Computed values

crystal	system	functional	remark	result
ZrO2 + 3.12 at.% Mg (cation basis), orthorhombic Pbca, antipolar, with 1.56% of O sites empty to balance the dopant charge	Zr31MgO63 SQS supercell, one configuration, matched to the polar phase's (001) plane at -3% biaxial strain, own lowest-energy orientation	r2SCAN+rVV10	not checked against measurements	energy relative to the polar Pca21 film -82.8 meV per formula unit
amorphous Ta2O5 surface with an OH density of 4.7 nm⁻²	H2 adsorbed on a full inhibitor layer of butylphosphonic acid (bound by BuPO3H2 + OH* → PC4H10O3* + H2O; 4.7 per nm²), in-plane cell area 1.27 nm²	HSE06-D3(BJ)//r2SCAN+rVV10	r2SCAN+rVV10 missed its lab check on layers' densities and losses; one patch of a glass that a learned potential made; the reference surface relaxed to a lower form; the slab has a lower form	molecular adsorption energy (negative if bound) -0.17 eV